HSE06 hybrid DFT run on monoclinic PdSr₂O₃ in No. 15 finished: net magnetic moment = 0.00 μB/atom
r2SCAN meta-GGA run on tetragonal Ag₅Sc₄La in No. 123 finished: net magnetic moment = 0.00 μB/atom